## Co₂Mg₂Si₃ in C2/m, No. 12
r2SCAN results
mean distance from the Co site to its 10 nearest neighbours: 2.500 Å